Computed values

YSe (P63/mmc) by r2SCAN → Y–Se nearest-neighbor distance 2.82 Å
Sc2Pd2GaAl3 (Cm) by r2SCAN → Pd–Al nearest-neighbor distance 2.50 Å, Pd–Ga nearest-neighbor distance 2.56 Å, Sc–Pd nearest-neighbor distance 2.74 Å